Simulation summary

InRhO3 [Pnma], (100) surface, 8.1 Å film | PBEsol | electron affinity (EA) 5.0 eV